crystal, case, method, remark, result
V_Ga close to the interface of Al2O3 on the Ga-terminated (001) face of GaAs, "3.2 Å into the GaAs from interface 1, the upper cation-terminated (001) face of GaAs against Al2O3, at a site bonded to 4 As", DFT-HSE06, one site in one model; a metastable level; includes a wider rearrangement of the stack; not converged with the cell's size; this method missed its lab check; includes rebonding, "vertical transition level relative to the valence band maximum of GaAs, q = 0 → -1 1.26 eV; lattice relaxation energy following the vertical 0 → -1 transition 0.34 eV; vertical transition level relative to the valence band maximum of GaAs, q = -1 → 0 0.34 eV; lattice relaxation energy following the vertical -1 → 0 transition 0.58 eV; 1D configuration coordinate offset ΔQ, charge states 0/-1 17.7 amu^½ Å"
Si_2O≡Si• center near the interface in model 2 of HfO2/SiO2 on Si(001), "0.5 Å into the Si from interface 1, the upper (001) face of Si against SiO2, total charge 0, reaction: Si• + H2O → Si-OH + H", DFT-r2SCAN, "one path at one site in one model; the released atom ends up bonded, not free; not checked against measurements", ΔE_IS vs. DB⁰ + H2O(g) -0.33 eV; transition-state energy relative to the isolated neutral dangling bond and gas-phase H2O 0.05 eV; final-state energy relative to the isolated neutral dangling bond and gas-phase H2O -2.02 eV
monoclinic ZrO2(-111) hydroxylated to 4.5 bridged OH groups/nm², "surface Zr atom (bonded to 6 O, and to O of the adsorbate; 1.5 Å below the adsorbate-free surface's top heavy atom) beside intact adsorbed tBuCOOH, coverage 0.75 per nm²", r²SCAN+rVV10, "at best metastable, as a reacted form is lower", d_min(Zr–O) 2.06 angstrom; largest bond length d(Zr–O) 2.33 angstrom; r(Zr_surf–O_ads) 2.27 angstrom
reaction Ru(C6H6)(chd)* → Ru(cyclo[CH2CHCHCHCHCH])(C6H6)* + H* on Al-terminated RuAl(100) precovered with 16.1 H per nm², "1.61 nm² cell, chd: 1,3-cyclohexadiene", rev-vdW-DF2, this method missed its lab check on clean surfaces' barriers; any barrier to entering the layer is left out; DFT didn't follow the whole path, E_TS relative to the gas-phase reactant 0.21 eV
"indium dangling bond with two As neighbours and one O neighbour plus an added F atom, near an Al2O3/InAs(001) (In-terminated) interface", "0.5 Å into the InAs from interface 2, the lower cation-terminated (001) face of InAs against Al2O3", HISS, "one site in one model; a nearby site is lower; a lower state of another sort isn't counted; the site was built around H, so may be tight; a lower structure may be missing; the passivant also bonds to other atoms; includes a wider rearrangement of the stack; not checked against measurements", "fluorine binding energy referenced to the free atom (Fermi energy at the InAs valence-band maximum, positive if favourable) 3.93 eV; F removal energy referenced to the free atom at E_F = (E_c + E_v)/2 of InAs (positive if bound) 4.21 eV; binding energy relative to an isolated F atom with the Fermi level at the conduction band minimum of InAs (positive = bound) 4.48 eV"
Sn occupying Si sites at the (211) twin boundary of C11b WSi2, one solute atom per 0.85 nm², DFT-r2SCAN, not checked against measurements, "Rice-Wang strengthening energy per solute atom (positive = strengthening, negative = embrittling), solute in its most stable site on either fracture surface -1.27 eV; change in work of separation per unit area (solute at its most stable site on either fracture surface) -0.24 J/m2; energy to transfer the solute from a substitutional site in bulk WSi2 to its most stable site on either fracture surface -2.42 eV"
amorphous In-Ga-O with In:Ga = 1:5, "O atom (bonded to 1 In and 2 Ga at 1.82 to 2.19 Å), defect-free, quenched sample 4", r²SCAN with semicore states, such values missed their lab check; a learned potential made the glass, ¹⁷O quadrupole coupling C_Q (eQV_zz/h) 5.79 MHz
low quartz (SiO2), "Re_Si center, charge +2, spin 1/2, about C2 symmetry, nucleus: Re with 4 O at 1.77 Å, part of the defect and with the most spin", PBEsol on HSE06 geometries, "transition-metal guests' couplings missed their lab check; the orbital term is left out, and may be large", anisotropic ¹⁸⁷Re hyperfine constant b (A∥ = a + 2b) 194 MHz